- Nb2VC2 [C2/m], (001) surface, 22.1 Å film: HISS computed bandgap 0.00 eV
- KAuCdS2 [P2/c], (010) surface, 21.4 Å film: vdW-DF-C09 computed bandgap 2.00 eV
- SrNaAs(110) surface [F-43m], 12.6 Å film: optB88-vdW computed bandgap 0.74 eV
- SiGeSb2Se6 [R3]: HSE06+D3(BJ) computed bandgap 0.64 eV
- Cd2MgO3(010) surface [Cc], 15.6 Å film: DFT-HSE06 computed bandgap 2.24 eV
- BaRhTeO6, (11-20) film, about 8 Å thick (on the ordered crystal's own axes), with Se for the outermost O: HISS computed bandgap 0.00 eV
- GaIn4BAs6 [Pm]: DFT-PBEsol computed bandgap 0.00 eV
- ZrMoWO8 [Cm]: HSEsol computed bandgap 4.13 eV
- Mg3ZnAl [C2/m], (110) surface, 8.4 Å film: DFT-HSE06 computed bandgap 0.00 eV
- Nb2MoGa2 [P4/mbm], (101) surface, 7.8 Å film: HISS computed bandgap 0.00 eV
- AgAu2SrGe, (010) film, about 9 Å thick ({100} on the underlying tetragonal axes), with Pb for the outermost Ge: SOGGA computed bandgap 0.00 eV
- NiCo3(11-20) surface [R-3m], 6.1 Å film: HSE03 computed bandgap 0.00 eV
- Al4Cu3Mn [P4/mmm]: DFT-HSE06 computed bandgap 0.00 eV
- Al2InZn2(100) surface [I4/mmm], 9.9 Å film: DFT-HSE06 computed bandgap 0.00 eV
- Ir8Mg [I4/mmm]: DFT-r2SCAN computed bandgap 0.00 eV
- Ti2NbTaCo4Si4 [Pmm2]: HISS computed bandgap 0.00 eV
- BiIrTe(001) surface [P213], 16.3 Å film: DFT-HSE06 computed bandgap 0.59 eV
- MgC2(100) surface [P42/mnm], 15.7 Å film: DFT-PBEsol computed bandgap 1.74 eV
- GaIn3As2Sb2 [Pmm2]: DFT-PBEsol computed bandgap 0.00 eV
- Co2TaB4 [Immm]: HISS computed bandgap 0.00 eV
- WTaS3Se [Pm], sheet, 2 layers: HSE06+D3(BJ) computed bandgap 0.00 eV
- GaCoGe [F-43m]: DFT-PBEsol computed bandgap 0.00 eV
- GaAl2Mn3Sc6C3 [C2/m]: DFT-r2SCAN computed bandgap 0.00 eV
- scheelite-type RbO4I(001) surface, 9.7 Å film: DFT-HSE06 (remark: doubtful: two programs disagree under PBEsol) computed bandgap 4.86 eV
- Cs2CdGeTe4 [I-42m], (100) surface, 9.0 Å film: WC computed bandgap 1.32 eV
- hexagonal Laves phase Ir2Mg(10-10) surface, 4.5 Å film: DFT-HSE06 computed bandgap 0.00 eV
- PdMoHf4(101) surface [P4/mmm], 9.4 Å film: DFT (LDA) computed bandgap 0.00 eV
- Zr3TiTe8 [R-3m], sheet, 2 layers: HSE12s computed bandgap 0.00 eV
- Hf2Au3Cu, (110) film, about 7 Å thick: DFT-HSE06 computed bandgap 0.00 eV
- Al3FeMn2(110) surface [P4/mmm], 8.0 Å film: DFT-r2SCAN computed bandgap 0.00 eV
- ordered Ir3Te1.5S0.5 [R3]: OFR2 computed bandgap 0.00 eV
- AlAu4Y5 [P4/mmm]: WC computed bandgap 0.00 eV